DFT results

When LaSScSe₂ (Pnma) is calculated with r2SCAN, the net spin moment is 0.00 μ_B/atom.
We ran r2SCAN on BaHgPd₂Pt₆Si₈ (P1) and found that its net spin moment is 0.00 μ_B/atom.
When LiN₄V₃ (P6₃/mmc) is calculated with r2SCAN (remark: the magnetic order is undecided), the net spin moment is 0.00 μ_B/atom.
We ran r2SCAN on Ba₇O₂₄Ta₈ (I4/mmm) and found that its net spin moment is 0.00 μ_B/atom.